Computed values

MACE-MPA-0+D3(BJ) (machine-learned potential) predicts that HfSSe (space group P3m1) (-3.6% biaxial strain in the (0001) plane, other dimensions held) has a lowest optical-branch frequency at the BZ center (negative for an imaginary mode) of 137.9 cm^-1.
PET-MAD-S 1.6 (machine-learned potential) predicts that Ge7Si (space group P3m1) (+1% biaxial strain in the (0001) plane) has a lowest optical-branch frequency at the BZ center (negative for an imaginary mode) of 50.08 cm^-1.
SevenNet-l3i5 (machine-learned potential) predicts that AlNbO4 (space group Cmmm) (+2% uniaxial strain along [001]) has a lowest optical-branch frequency at the BZ center (negative for an imaginary mode) of -126.4 cm^-1.
r2SCAN predicts that CdHgSeTe (space group R3m) (at 3 GPa) has a lowest optical-branch frequency at the BZ center (negative for an imaginary mode) of 14.86 cm^-1.
SevenNet-0 (machine-learned potential) gives Hf2SiN4 (space group R3m) (remark: doubtful: it relaxed to a cell whose proportions differ from the given one's by over 8%) a lowest optical-branch frequency at the BZ center (negative for an imaginary mode) of -131.4 cm^-1.
SevenNet-l3i5 (machine-learned potential) gives Pt10In2CSe (space group Pmmm) a lowest optical-branch frequency at the BZ center (negative for an imaginary mode) of -248.8 cm^-1.
SevenNet-l3i5 (machine-learned potential) gives HfZrRu2O8 (space group C222) (remark: not the ground state) a lowest optical-branch frequency at the BZ center (negative for an imaginary mode) of 41.15 cm^-1.
SevenNet-l3i5 (machine-learned potential) predicts that CsLiWO4 (space group F-43m) has a lowest optical-branch frequency at the BZ center (negative for an imaginary mode) of -76.92 cm^-1.
PBE predicts that InCuAl2O4 (space group P-6m2) has a lowest optical-branch frequency at the BZ center (negative for an imaginary mode) of 57.59 cm^-1.
PET-MAD-S 1.6 (machine-learned potential) predicts that CsTlHfF6 (space group P3m1) has a lowest optical-branch frequency at the BZ center (negative for an imaginary mode) of 35.91 cm^-1.
r2SCAN predicts that SrAg2Si2 (space group I4/mmm) has a lowest optical-branch frequency at the BZ center (negative for an imaginary mode) of 86.62 cm^-1.
PBEsol gives Pb2HfTiO6 (space group R3m) a lowest optical-branch frequency at the BZ center (negative for an imaginary mode) of -65.23 cm^-1.